At the PBEsol level, substitutional zinc on the copper site in Al10 Cu2 Pt3 in I4/mmm, no. 139 (1 of 4 replaced) shows a substitution energy E_sub of 0.52 eV. At the r2SCAN level, substitutional bismuth on the silicon site (6-fold site) in Pt2 Si3 in P6_3/mmc, no. 194 (16.7% Bi doping) shows a density of states within about 0.4 eV of the Fermi energy of 0.352 states/eV per atom. According to PBEsol, a neutral Rh vacancy (12-fold site) in YRh3P in I4mm (25-atom cell) (remark: doubtful: the average over energy may be far from the value at the Fermi level itself, and can even change the other way) has a density of states within about 0.4 eV of the Fermi energy of 0.594 states/eV per atom. According to r²SCAN+SOC, Ca1 Hf1 Ir1(100) surface in P4/nmm, no. 129 (d_slab = 6.7 Å) (remark: doubtful: it includes the strain energy of another functional's geometry) has a surface energy per unit area of 1.39 J/m^2. According to mTASK, quadruple perovskite YMn3Al4O12 (remark: not the ground state) has a calculated width of the largest electronic gap close to EF of 2.497 eV and a calculated energy separation between the highest filled and lowest empty states of 2.497 eV. According to r2SCAN, Mg3 S1 Se2(001) surface in Immm, no. 71 (d_slab = 11.4 Å) has a surface energy per unit area of 0.75 J/m^2. At the r²SCAN+D3(BJ)-ATM level, SrCaTi2F12 in R-3m shows a formation enthalpy of -3.90 eV per atom. At the r2SCAN level, C1 N1 Nb2(11-20) surface in P-6m2, no. 187 (d_slab = 6.0 Å) shows a work function φ of 3.92 eV. At the HSE06 level, neutral aluminum on the molybdenum site (site 3 of 3) in Al4 Cu4 Mo3 in Cm, no. 8 (calculated in a cell of 33 atoms) shows a density of states within about 0.4 eV of the Fermi energy of 0.369 states/eV per atom. According to r2SCAN, substitutional tin on the silicon site in Mg1 Rh1 Ru1 Si1 in F-43m, no. 216 (1 of 8 replaced) has a substitution energy E_sub of 1.20 eV. According to r²SCAN+rVV10, a neutral Ti vacancy (site 1 of 2) in HfTi2O6 in Cm (36-atom cell) has a net spin magnetisation per cell of 4 μ_B and a maximum local spin moment of 0.765 μ_B. At the r2SCAN level, Al2 As1 Ga3 In1 N3 P2 in P1, no. 1 shows a density ρ of 4.702 g/cm3, a nearest-neighbor distance averaged over all atoms of 2.096 Å, a unit cell dimension a of 6.157 Å, a b-axis length of 6.159 Å, a lattice parameter c of 6.948 Å and an average distance between each Ga atom and its closest neighbour of 2.040 Å. At the HISS level, Cu3InSe4 in I-42m shows a calculated electronic band gap of 0.00 eV. At the SOGGA level, a sheet of GeSbTe3 in P21/m (2 layers) shows a work function φ of 4.83 eV. At the HSE06 level, substitutional sulfur on the oxygen site (site 2 of 4) in B2 K1 O6 Ta1 in Pmn2_1, no. 31 (1 of 24 replaced) shows a calculated width of the largest electronic gap close to EF of 4.063 eV and a calculated energy separation between the highest filled and lowest empty states of 4.063 eV. At the r²SCAN+SOC level, In6 La5 Sr1(001) surface in Immm, no. 71 (d_slab = 8.3 Å) (remark: doubtful: it includes the strain energy of another functional's geometry) shows a surface energy per unit area of 0.85 J/m^2. According to PET-MAD-S 1.6 (machine-learned potential), K2 O8 Pb1 W2 in R-3m, no. 166 has a cell volume per atom of 16.8 Å3/atom. At the PBEsol level, C9 Mo8 Sr1 in R3m, no. 160 (small pair separation) shows a density of states within about 0.4 eV of the Fermi energy of 0.403 states/eV per atom and a pair binding energy (negative = bound) of -3.355 eV. According to LDA, the (110) surface of Mg3PdAu in Cmcm (9.0 Å film) has a work function φ of 4.05 eV. At the LDA level, the neutral oxygen vacancy (site 1 of 3) in a sheet of As2 O3 (20-atom supercell, O-rich conditions) (remark: doubtful: it includes the strain energy of another functional's geometry) shows an E_f of 2.89 eV. According to v2-sregTM, Al5 Co2 Ni1(100) surface in I4mm, no. 107 (d_slab = 4.0 Å) has a work function φ of 4.56 eV. According to PBEsol, the (001) surface of NbRu6Al5 in Immm (12.7 Å film) has a surface energy per unit area of 2.53 J/m^2. According to r2SCAN, the neutral tantalum vacancy (next to 7 Pt, 1 Rh and 4 Ta) in Pt5 Rh1 Ta6 in Immm, no. 71 (calculated in a cell of 36 atoms) has an average outward displacement of the defect's nearest neighbors of -0.047 Å and a largest displacement of a host atom of 0.159 Å. According to PBEsol, Sc2V3O8 in C2/m has a cell volume per atom of 10.7 Å3/atom. According to HSE06, Bi2 Mg1 Sr2 in Cmc2_1, no. 36 has a calculated direct band gap of 0.993 eV. According to PET-OMat-S (machine-learned potential), Hg substituting for B (site 1 of 2) in InAl3B2As6 in P1 (1 in 4) has a substitution energy E_sub of -1.13 eV. At the HSE06 level, Ca1 K2 S4 Sn2(010) surface in C2/m, no. 12 (d_slab = 8.1 Å) shows a surface energy per unit area of 0.35 J/m^2. According to PET-OMat-S (machine-learned potential), Ag1 In1 in P6/mmm, no. 191 has a formation enthalpy of -0.01 eV per atom. At the PBEsol level, Rb2PdSSe in Cm shows a cell volume per atom of 27.2 Å3/atom. At the r²SCAN+D3(BJ) level, a sheet of Sn3Ge2S5Se5 in Cm (1 layer) shows a calculated direct band gap of 0.726 eV. At the DD-r²SCANH level, Cl2 Si1 in Pnma, no. 62 shows a calculated width of the largest electronic gap close to EF of 4.101 eV and a calculated energy separation between the highest filled and lowest empty states of 4.101 eV. According to r²SCAN+rVV10, a neutral Co vacancy (next to 2 Fe and 6 Mn) in Mn5FeCo6 in Cmmm (36-atom cell) has a density of states within about 0.4 eV of the Fermi energy of 0.835 states/eV per atom, a spin polarization near the Fermi level of 42.33 %, a net spin magnetisation per cell of 74.45 μ_B and a maximum local spin moment of 3.243 μ_B.